Calculated properties

We ran GFN1-xTB (tight binding) on SnSi6C3Ge4 in Imm2 and found that its density of states within about 0.4 eV of the Fermi level is 0.138 states/eV per atom.

We ran DFT-r2SCAN on Co3Ni in R-3m (remark: doubtful: it includes the strain energy of another functional's geometry) and found that its formation energy is 0.00 eV per atom.

We ran DFT-r2SCAN on Ba2Si3O8 in P21 (+0.75% biaxial strain in the (001) plane) and found that its lattice constant a is 12.56 Å, its lattice constant b is 4.728 Å, its lattice constant c is 13.92 Å, its density is 3.920 g/cm³, its mean distance to the nearest neighbour is 1.775 Å and its shortest distance from O to its first shell of neighbours is 1.580 Å. As measured, unstrained Ba2Si3O8 (orthorhombic) has a density of 3.93 g/cm³.

We ran DFT-r2SCAN on RuPt2Al4 in C2/m (remark: doubtful: it includes the strain energy of another functional's geometry) and found that its formation energy is -0.62 eV per atom.

We ran HLE17 on H2Ca2O3 in P-3m1 (+0.8% uniaxial strain along [11-20]) (remark: doubtful) and found that its hole mass (harmonic mean over directions) is 2.076 m_e.

When Fe2PdNi6 in C2/m is calculated with PBEsol+DMFT, the largest lasting moment of a d shell in the paramagnet is 2.532 μB and the largest instantaneous moment of a d shell is 2.753 μB.

We ran MACE-MPA-0 (machine-learned potential) on Ta3Fe5 in R32 and found that its lowest optical phonon at the zone centre (negative if imaginary) is 72.06 cm⁻¹.

When KNaZnCdSbAs in P3m1 is calculated with PET-OMAD-S (machine-learned potential), the bulk modulus is 29 GPa.

We ran DFT-r2SCAN on Hf3Si5Ge in C2 and found that its density is 8.486 g/cm³, its mean distance to the nearest neighbour is 2.664 Å, its lattice constant a is 4.960 Å, its lattice constant b is 8.614 Å, its lattice constant c is 6.856 Å and its β of the conventional cell is 90.04 °.

When CSe2 in P42/mnm (at 4.5 GPa) is calculated with GLLB-SC (remark: doubtful), the hole mass (harmonic mean over directions) is 0.493 m_e.

We ran PBEsol+DMFT on TaCrGe in P-62m and found that its largest lasting moment of a d shell in the paramagnet is 0.279 μB, its largest instantaneous moment of a d shell is 1.944 μB and its mass enhancement of the quasiparticles is 1.280.

When Hf2ZrGeSe8 in Cmmm is calculated with DFT-r2SCAN, the volume is 25.7 Å³ per atom.